{"formula": "amorphous SiO₂ with 4.1 OH/nm²", "case": "reaction O-H* + HfI4 → O-HfI3* + HI at a full inhibitor layer of acetic acid (bound by AcOH + OH* → C2H3O2* + H2O; 3.4 per nm²), less one molecule per cell,, 1.45 nm² supercell, gas pressure 10 Pa", "xc": "transition-state theory on rev-vdW-DF2//r2SCAN+rVV10", "remark": "not checked against measurements; an unconfirmed saddle; one patch of a glass that a learned potential made; the separated products may be too high; the slab has a lower form; with estimated vibrations", "log10 of the net rate per site in s⁻¹, ignoring competing reactions (150 °C)": 4.0, "log10 of the net rate per site in s⁻¹, ignoring competing reactions (250 °C)": 3.9, "log10 of the net rate per site in s⁻¹, ignoring competing reactions (350 °C)": 3.7}
{"formula": "amorphous Si3N4 with 4.3 NH2 and 4.3 NH per nm²", "case": "reaction N-H* + Hf(NMe2)4 → N-Hf(NMe2)3* + HNMe2 (Hf(NMe2)4 = tetrakis(dimethylamido)hafnium) at a full inhibitor layer of acetic acid (bound by AcOH + NH2* → C2H3O2* + NH3; 4.3 per nm²), less one molecule per cell,, 1.16 nm² cell, gas at 10 Pa", "xc": "transition-state theory on HSE06-D3(BJ)//r2SCAN+rVV10", "remark": "not checked against measurements; its edge-sharing tetrahedra may be unusually reactive; one patch of a glass that a learned potential made; the slab has a lower form; with estimated vibrations", "log10 of the net rate per site in s⁻¹, ignoring competing reactions (150 °C)": -7.7, "log10 of the net rate per site in s⁻¹, ignoring competing reactions (250 °C)": -7.2, "log10 of the net rate per site in s⁻¹, ignoring competing reactions (350 °C)": -6.8}